DFT results

At the r2SCAN+U ΔSCF level, the sodium lithium magnesium selenide NaLiMgSe₂ (space group P3m1) shows a Eu(II) luminescence Stokes shift of 0.18 eV and a Eu²⁺ 5d electron binding energy relative to the conduction band edge of 0.16 eV.
According to r2SCAN+U ΔSCF, the potassium sodium aluminum phosphide K₂NaAlP₂ (space group Ibam) has a Eu(II) luminescence Stokes shift of 0.21 eV.